DFT results

r²SCAN+rVV10 predicts that La3NI3 [I4_132] has a mean surface energy of the equilibrium shape of 0.43 J/m², a flatness of the equilibrium shape of 1, an elongation of the equilibrium shape of 1 and a formation energy of a 5 nm particle of -1.430 eV per atom.
r2SCAN gives Hf4FeN2 [Cmcm] an energy of formation of -1.18 eV per atom.
r2SCAN predicts that Al2Ga2ZrC4 [P-3m1] has a net moment of 0.00 μB per atom.
HSE06 gives La4Ga2O9 [P21/c] a complexity factor of the electrons in HSE06 of 1, an electron mass in HSE06, in the lightest direction of 0.53 mₑ, an electron mass in HSE06, in the heaviest direction of 0.54 mₑ, a least vertical distance from the electrons' band to the next, near its edge, in HSE06 of 0.83 eV, an assured complexity factor of the electrons in HSE06 of 1 and an assured density-of-states mass of the electrons in HSE06 of 0.52 mₑ.